{"formula": "orthorhombic ZnCd2SeSTe", "sg": "#44", "xc": "SCAN+rVV10", "remark": "doubtful: it includes the strain energy of another functional's geometry", "energy of mixing from Cd2ZnS2Te and Cd2ZnSe2Te in the I-4m2 structure [meV/atom]": 3.526}
{"formula": "monoclinic Zn2Cd4SeS3Te2", "sg": "#5", "xc": "DFT-LDA", "remark": "doubtful: it includes the strain energy of another functional's geometry", "energy of mixing from Cd2ZnS2Te and Cd2ZnSe2Te in the I-4m2 structure [meV/atom]": 1.581}